| compound | symmetry | theory | result |
|---|---|---|---|
| triclinic Mn<sub>3</sub>Li<sub>2</sub>F<sub>8</sub> | P-1 | r²SCAN+U | electron effective mass at 12° from [111] 0.57 m0; electron effective mass along a direction 16° from the reciprocal axis c* 0.58 m0; electron effective mass at 15° from [1−10] 0.60 m0 |
| orthorhombic Nb<sub>14</sub>S<sub>5</sub> | Pnma | r2SCAN meta-GGA | average Nb Bader charge 0.52 e; average S Bader charge -1.46 e |
| monoclinic BiK<sub>2</sub>F<sub>8</sub> | C2/m | r2SCAN meta-GGA | electron occupation of the 3p subshell per potassium atom 6.0; mean energy of the filled potassium 3p states measured from the valence band edge -9.71 eV; electron occupation of the 6s subshell per bismuth atom 0.9; mean energy of the filled bismuth 6s states measured from the valence band edge -8.88 eV; electron occupation of the 6p subshell per bismuth atom 0.8; mean energy of the filled bismuth 6p states measured from the valence band edge -4.53 eV |
| tetragonal Pt<sub>4</sub>MoTi<sub>5</sub> | P4/mmm | r2SCAN meta-GGA | magnetic moment per atom 0.00 μB per atom |
| tetragonal CaSrGe<sub>2</sub>N<sub>4</sub> | I-4 | r2SCAN meta-GGA | formation energy per atom -0.74 eV/atom |
| luzonite-type GaIn<sub>3</sub>As<sub>4</sub> | P-43m | r²SCAN + spin-orbit coupling | VB split-off energy 0.34 eV; SOC-induced valence-band spin splitting 0.00 meV; spin splitting Δ<sub>CB</sub> 0.00 meV |
| Cu11V6O26 | P-1 | r2SCAN meta-GGA | density-of-states mass of conduction electrons 15 m0; CB effective density of states at 300 K 1.4e+21 per cm³; spacing of the two lowest conduction bands in the spin channel of the CBM 0.00 eV; hole effective mass 22 m0; density of states effective mass of holes 13 m0; N<sub>v</sub> at 300 K 1.2e+21 per cm³ |
| tetragonal MoNbTa | I4mm | r2SCAN meta-GGA | principal component of the electric field gradient at the tantalum site 1.67 ×10²¹ V/m²; tantalum electric field gradient (EFG) asymmetry parameter 0.00; Ta quadrupolar coupling constant C<sub>Q</sub> (absolute value) 128 MHz; highest ν<sub>NQR</sub>(Ta) 27.4 MHz; principal component of the electric field gradient at the niobium site -0.74 ×10²¹ V/m²; niobium electric field gradient (EFG) asymmetry parameter 0.00 |
| Rb2CaUSe4 | P2/m | r²SCAN+rVV10 | average Rb Bader charge 0.79 e; average Ca Bader charge 1.50 e; average U Bader charge 2.01 e; average Se Bader charge -1.27 e |
| monoclinic PuMn<sub>2</sub>CaO<sub>6</sub> | Cm | r²SCAN+U | magnitude of the Mn spin magnetic moment with spin-orbit coupling 3.32 μ_B; magnitude of the Pu spin magnetic moment with spin-orbit coupling 3.84 μ_B; total spin moment (SOC included) 11.84 μB per formula unit |
| orthorhombic NaMnF<sub>3</sub> (sodium manganese trifluoride) | Pnma | r²SCAN+U | c-axis electron effective mass 0.54 m0; electron effective mass along [100] 0.54 m0; electron mass parallel to the b-axis 0.55 m0 |
| triclinic CoRb<sub>4</sub>Si<sub>2</sub>O<sub>7</sub> | P-1 | r²SCAN+U | hole eff. mass (12° from [011]) 2.8 m0; effective mass of holes at 13° to the bc-plane normal 20 m0 |